Calculated properties

cyclo[C(CH₂CH₃)CH₂CH₂CH₂CH] adsorbate on IrSi(011) with Si termination (axes b < a < c) by RPBE//rev-vdW-DF2 (remark: the same calculation in rev-vdW-DF2 missed its lab check) => binding energy to the surface (negative if bound) 0.14 eV, E_form using CH₄ gas and H₂ gas as references 6.93 eV
saddle point for the gas-phase TiI₄ + BCl₃ → TiClI₃ + BCl₂I ligand-exchange reaction, step 2 of 2 on the singlet surface by ωB97X-D3(BJ) => Ti–I separation for the bond that undergoes scission in the reaction 2.92 Å, Mayer bond order (MBO) of the Ti–I bond cleaved during the reaction 0.49, B–Cl separation for the bond that undergoes scission in the reaction 2.46 Å, Mayer bond order (MBO) of the B–Cl bond cleaved during the reaction 0.31, Ti–Cl distance (bond formed in the reaction) 2.28 Å, Ti–Cl Mayer BO (bond made in the reaction) 0.92
YF3(010), ligand transfer F* + SiCl2(CH3)2 → Cl* + SiFCl(CH3)2, which hands Cl to a top Y atom (originally bonded to 8 F), 1.66 nm² cell by RPBE//r2SCAN+rVV10 (remark: r2SCAN+rVV10 missed its lab check on barriers; a higher saddle may lie on the way; the saddle covers only a later part of the step; the saddle covers only part of the step) => reverse activation energy from the adsorbed products 0.89 eV
gaseous TaCl2I, name: dichloroiodotantalum by binary-encounter-Bethe (BEB) theory on Hartree-Fock orbitals with an ωB97M-V threshold (remark: not checked against measurements; Hartree-Fock's electronic state may differ from DFT's; a ground state's spin is unsure) => 8 eV total electron ionisation (EI) cross-section 0.0469 Å², 10 eV total electron ionisation (EI) cross-section 0.312 Å², 12 eV total electron ionisation (EI) cross-section 1.06 Å², 15 eV total electron ionisation (EI) cross-section 3.21 Å², 20 eV total electron ionisation (EI) cross-section 7.24 Å², 30 eV total electron ionisation (EI) cross-section 11.9 Å²
α-quartz SiO2(0001) with 9.7 F per nm², recoil ejection of SiF2 from the surface, T = 0 K, supercell area 1.44 nm², one trajectory following a 17.83 eV outward normal recoil of the whole SiF₂ species, with its Si atom 1.29 Å deeper than the topmost atom and 2 Si–O bonds to the surface by r2SCAN molecular dynamics (remark: may be off, as the trajectory didn't conserve energy well) => height gain of the SiF₂ after 7.5 fs 0.53 Å, height gain of the SiF₂ after 16.46 fs 1.07 Å, height gain of the SiF₂ after 26.15 fs 1.53 Å, height gain of the SiF₂ after 42.21 fs 2.03 Å, height gain of the SiF₂ after 79.44 fs 2.52 Å, height gain of the SiF₂ after 157.06 fs 3.01 Å
reaction CH₃C(O)OOH + Si(GeH₃)₂(OSiH₃)₂ → CH₃COOH + Si(GeH₃)(OGeH₃)(OSiH₃)₂ in aqueous solution, solutes in molecular (undissociated) form, 1 M in pure water, implicit solvation only by PBE0-D3(BJ)/SMD//B3LYP-D4 (remark: checked against only a few measurements) => free-energy change ΔG from reactants to products at 25 °C -452.0 kJ mol⁻¹
stepped (0001̄) surface of 4H-SiC (bilayer step height), all other surface sites capped by H, reaction B(CH3)3(g) → B(CH3)2* + CH3* (dissociative adsorption) at two neighbouring atoms of a step's edge (bare Si and bare Si), 2.62 nm² simulation cell by r2SCAN+rVV10 (remark: this method missed its lab check on barriers; a spin crossing wasn't calculated) => activation barrier from the adsorbed state 0.26 eV, reverse barrier 1.64 eV
a-Ta₂O₅ with a surface OH coverage of 4.7 per nm², full inhibitor layer of pyridine (bound by pyridine → pyridine*), 1.27 nm² supercell, coverage of 1.6 molecules/nm² by ωB97M-V//r2SCAN+rVV10 (remark: r2SCAN+rVV10 missed its lab check on layers' densities and losses; one more molecule would fit; one patch of a glass that a learned potential made; the slab has a lower form) => total reaction energy of the layer divided by its number of molecules -1.46 eV, reaction energy of putting back the most weakly held molecule -1.37 eV
single P-for-Ir substitution 0.3 Å under the mixed Al–Ir termination of IrAl(110), P moves off-site on relaxation by RPBE on rescaled rev-vdW-DF2 geometries (remark: the same calculation in rev-vdW-DF2 missed its lab check on pure metals) => substitutional incorporation energy (P source: gaseous PH₃ minus 3/2 H₂, Ir sink: crystalline Ir) 1.12 eV, segregation energy relative to the equivalent site 4.4 Å below the surface (negative if this site is favored) -2.20 eV
a-InGaZnO₄, In atom (bonded to 4 O; to 5 O without the defect; 2.82 Å from the defect) at an O vacancy holding two H (charge +2; as one H on metal and a hydroxyl; the missing O was bonded to 2 In, 1 Ga and 1 Zn; nearest metals In at 2.0 Å, Zn at 2.1 Å, Ga at 2.3 Å, In at 2.8 Å and Zn at 3.2 Å) by DFT (r2SCAN) (remark: such values missed their lab check, which had only other elements; a learned potential made the glass; the sign means little, as η is near 1) => ¹¹⁵In NMR quadrupolar coupling parameter C_Q 257 MHz, EFG asymmetry parameter η 0.91
interstitial hydrogen near the GeO₂/Ge(001) heterointerface, site in a-GeO₂ at 3.7 Å from interface no. 1, coordinated by 1 O in the +1 state and by 1 O in the -1 state by DFT (r2SCAN) (remark: one site in one model; one charge is only metastable; the H stays a proton, with its electrons on the stack's own atoms; the same calculation in HSE06 missed its lab check) => ε(+1/0) − E_VBM, Ge 0.34 eV, ε(0/-1) − E_VBM, Ge 0.50 eV
PtHg₄ in No. 229, crystal structure from r2SCAN by LAK + Boltzmann transport with a constant relaxation time (remark: the same calculation in r2SCAN missed its lab check on Hall coefficients for a constant mean free path) => weak-field ordinary Hall coefficient at 295 K 22.3 ×10⁻¹⁰ m³/C